diffusion of the pair of substitutional Sn and a vacancy on Si sites along the (110) twin boundary in MnP-type NiSi by RPBE (remark: not checked against measurements) → E_segr vs the same defect in bulk NiSi (<0 = bound) -0.98 eV